First-principles data

When Li$_2$HI [P4/mmm, #123] is calculated with vdW-DF-cx, the atomic volume is 21 Å^3/atom.
When FeSi-type PdAl is calculated with PBE, the atomic volume is 15 Å^3/atom.